Calculated properties

Crystal; Symmetry; System; Theory; Remark; Result
CdHgS₂(010) surface; Pmc2₁; film thickness 7.2 Å; HSE; -; "mean distance to the closest neighbouring atom 2.467 Å; extent of the slab's atomic coordinates along the surface normal 5.255 Å; shortest nearest-neighbor distance 2.413 Å"
Ag₄SnSe₅(001) surface; I4/m; film thickness 8.2 Å; r²SCAN; -; "mean distance to the closest neighbouring atom 2.659 Å; extent of the slab's atomic coordinates along the surface normal 5.575 Å; shortest nearest-neighbor distance 2.635 Å"
LaRhGa(11-20) surface; P6₃/mmc; film thickness 4.4 Å; r²SCAN; -; "mean distance to the closest neighbouring atom 2.589 Å; extent of the slab's atomic coordinates along the surface normal 3.106 Å; shortest nearest-neighbor distance 2.452 Å"
TaMoN; P4/nmm; (110) surface, 6.5 Å film; r²SCAN; -; "mean distance to the closest neighbouring atom 2.149 Å; extent of the slab's atomic coordinates along the surface normal 4.503 Å; shortest nearest-neighbor distance 2.061 Å"
half-Heusler ZrRuSb(110) surface; -; film thickness 19.9 Å; r²SCAN; -; "mean distance to the closest neighbouring atom 2.669 Å; extent of the slab's atomic coordinates along the surface normal 17.87 Å; shortest nearest-neighbor distance 2.526 Å"
Ga₂NP(010) surface; Cm; film thickness 5.3 Å; HSE; -; "mean distance to the closest neighbouring atom 2.009 Å; extent of the slab's atomic coordinates along the surface normal 4.293 Å; shortest nearest-neighbor distance 1.851 Å"
MoCo₅(10-10) surface; P-62m; film thickness 3.8 Å; r²SCAN; -; "mean distance to the closest neighbouring atom 2.429 Å; extent of the slab's atomic coordinates along the surface normal 2.536 Å; shortest nearest-neighbor distance 2.377 Å"
PdAuSn₆Sb₂; -; (100)-cut slab, thickness t ≈ 12 Å (ordered-cell indices), In substitution at the outermost Sn sites; GGA-PBEsol; doubtful: the cells may differ in a second way, such as a distortion that only some of them made, so their differences needn't come from the stated change; "mean distance to the closest neighbouring atom 2.782 Å; distance between the outermost atomic planes 8.947 Å; nearest-neighbour separation between a substitutional atom and the host film 2.861 Å"
HfSnGe₂O₈(010) surface; Cmmm; film thickness 9.9 Å; HSE; -; "mean distance to the closest neighbouring atom 1.922 Å; extent of the slab's atomic coordinates along the surface normal 9.052 Å; shortest nearest-neighbor distance 1.824 Å"
Co₂Pd₂Ni(11-20) surface; R3m; film thickness 6.5 Å; GGA-PBEsol; -; "mean distance to the closest neighbouring atom 2.407 Å; extent of the slab's atomic coordinates along the surface normal 5.450 Å; shortest nearest-neighbor distance 2.281 Å"
SrRh₂Sn₂(101) surface; I4/mmm; film thickness 8.2 Å; r²SCAN; -; "mean distance to the closest neighbouring atom 2.646 Å; extent of the slab's atomic coordinates along the surface normal 7.592 Å; shortest nearest-neighbor distance 2.472 Å"
MoNi₂Cu(110) surface; P4/mmm; film thickness 7.3 Å; r²SCAN; -; "mean distance to the closest neighbouring atom 2.459 Å; extent of the slab's atomic coordinates along the surface normal 5.456 Å; shortest nearest-neighbor distance 2.426 Å"
CaMg₂Y₃(110) surface; P4/mmm; film thickness 10.6 Å; r²SCAN; -; "mean distance to the closest neighbouring atom 3.311 Å; extent of the slab's atomic coordinates along the surface normal 8.222 Å; shortest nearest-neighbor distance 3.207 Å"
Sr2MgPt2Sn3; Cm; (010) surface, 4.4 Å film; r²SCAN; -; "mean distance to the closest neighbouring atom 2.767 Å; extent of the slab's atomic coordinates along the surface normal 2.804 Å; shortest nearest-neighbor distance 2.634 Å"
Mg₄PdAu₂(0001) surface; R-3m; film thickness 7.3 Å; r²SCAN; -; "mean distance to the closest neighbouring atom 2.740 Å; extent of the slab's atomic coordinates along the surface normal 5.444 Å; shortest nearest-neighbor distance 2.722 Å"
Ga₄N₂PAs(010) surface; Cm; film thickness 8.8 Å; r²SCAN; -; "mean distance to the closest neighbouring atom 2.030 Å; extent of the slab's atomic coordinates along the surface normal 8.316 Å; shortest nearest-neighbor distance 1.852 Å"
Ta₅Pd(010) surface; Cmmm; film thickness 13.5 Å; r²SCAN; -; "mean distance to the closest neighbouring atom 2.751 Å; extent of the slab's atomic coordinates along the surface normal 11.24 Å; shortest nearest-neighbor distance 2.721 Å"
In4P3As; P3m1; (11-20) surface, 4.2 Å film; HSE; -; "mean distance to the closest neighbouring atom 2.498 Å; extent of the slab's atomic coordinates along the surface normal 2.799 Å; shortest nearest-neighbor distance 2.483 Å"
Pt2AuZn6; C2/m; (001) surface, 15.7 Å film; r²SCAN; -; "mean distance to the closest neighbouring atom 2.605 Å; extent of the slab's atomic coordinates along the surface normal 14.50 Å; shortest nearest-neighbor distance 2.483 Å"
MgSc3Fe2; P4/mmm; (110) surface, 6.6 Å film; r²SCAN; -; "mean distance to the closest neighbouring atom 2.747 Å; extent of the slab's atomic coordinates along the surface normal 4.732 Å; shortest nearest-neighbor distance 2.604 Å"
corundum-type vanadium sesquioxide(10-11) surface; -; film thickness 6.0 Å; r²SCAN; -; "mean distance to the closest neighbouring atom 1.862 Å; extent of the slab's atomic coordinates along the surface normal 6.008 Å; shortest nearest-neighbor distance 1.806 Å"
Co₂Hf₃Ge₄(010) surface; C2/m; film thickness 6.0 Å; GGA-PBEsol; -; "mean distance to the closest neighbouring atom 2.439 Å; extent of the slab's atomic coordinates along the surface normal 4.433 Å; shortest nearest-neighbor distance 2.222 Å"
Cu2STe; P4mm; sheet, 1 layer; r2SCAN+D3(BJ); -; "mean distance to the closest neighbouring atom 2.360 Å; distance between the outermost atomic planes 3.337 Å; a-axis length 3.594 Å"
MgCd4S5; I-4m2; (100) surface, 6.2 Å film; HSE; -; "mean distance to the closest neighbouring atom 2.464 Å; extent of the slab's atomic coordinates along the surface normal 4.390 Å; shortest nearest-neighbor distance 2.373 Å"